{"formula": "Tl2CO", "sg": "P3m1, no. 156", "xc": "MACE-MPA-0 (machine-learned potential)", "volume [Å^3/atom]": 18.8}
{"formula": "Sn3S2Te2Se2", "case": "free-standing 2D crystal", "xc": "DFT (PBEsol)", "direction-averaged hole mass mh (harmonic mean) [m0]": 0.422}